First-principles data

compound	space group	case	method	density of states within about 0.4 eV of the Fermi energy [states/eV per atom]
Ge6Si5C3	Cm	neutral C vacancy (next to 1 Ge and 3 Si), 28-atom cell	GFN1-xTB (tight binding)	0.199
CdCu2GeSe2Te2	Fmm2, #42	-	DFT (LDA)	0.138